Calculated properties

Within PBE, MnZrO3 [R3c, #161] is found to have a lattice constant a of 5.405 Å, a lattice constant c of 14.60 Å, a density of 5.239 g/cm³, a mean distance to the nearest neighbour of 2.070 Å, a shortest distance from Zr to its first shell of neighbours of 2.064 Å and a longest distance from Zr to its first shell of neighbours of 2.194 Å.
In2Ag3Bi2 [C2/m, #12] was studied in PET-OMat-S (machine-learned potential), where its formation energy equals 0.1 eV/atom.